YScSeS (space group Pm) by SCAN (remark: doubtful: it includes the strain energy of another functional's geometry) -> enthalpy of mixing ΔH_mix from the R3m end members YScSe2 and YScS2 7.985 meV/atom